DFT results

At the LDA level, In$_{2}$NaBr$_{3}$ in No. 15 (C2 site ordering, fraction of unlike pairs = 56%) (remark: doubtful: it includes the strain energy of another functional's geometry) shows a formation energy of -1.06 eV per atom.

According to PBEsol, NaIBr6 in P-1 has a formation energy of -0.63 eV per atom.

According to LAK, Si5GeSn4 in R3m (remark: doubtful: it includes the strain energy of another functional's geometry) has a formation energy of 0.16 eV per atom.

According to PET-OMAD-S (machine-learned potential), MgSnS2 in P4/nmm (remark: doubtful: it relaxed to a cell whose proportions differ from the given one's by over 8%) has a formation energy of -0.93 eV per atom.

At the r2SCAN level, Al$_{3}$In$_{4}$Sb$_{7}$ in No. 160 (R3m site ordering, fraction of unlike pairs = 14%) shows a formation energy of -0.23 eV per atom.

According to r2SCAN, NiYS$_{3}$ in No. 62 (remark: doubtful: it includes the strain energy of another functional's geometry) has a formation energy of -1.28 eV per atom.

At the r2SCAN level, Ti5VAlC3 in R3m (remark: doubtful: it includes the strain energy of another functional's geometry) shows a formation energy of -0.70 eV per atom.

According to MACE-MPA-0 (machine-learned potential), CoFeReGe in No. 216 has a formation energy of 0.21 eV per atom.

According to LDA, stannite CdCu$_{2}$SiTe$_{4}$ in No. 121 (remark: doubtful: it includes the strain energy of another functional's geometry) has a formation energy of -0.13 eV per atom.

According to HSE06, AlPdLa in No. 62 has a formation energy of -0.95 eV per atom.

At the HSE06 level, Au2SiS2Se in Imm2 (remark: doubtful: it includes the strain energy of another functional's geometry) shows a formation energy of -0.15 eV per atom.

At the HSE06 level, Cu$_{4}$Cl$_{2}$IBr in No. 82 shows a formation energy of -0.56 eV per atom.

At the PBEsol level, Cd2GeS4 in I-42m shows a formation energy of -0.52 eV per atom.

At the r2SCAN level, GaFeSc$_{2}$C in No. 123 shows a formation energy of -0.49 eV per atom.

According to HSE06, YSiGe in No. 194 has a formation energy of -0.49 eV per atom.

According to PBEsol, InPS$_{2}$Se$_{2}$ in No. 1 has a formation energy of -0.32 eV per atom.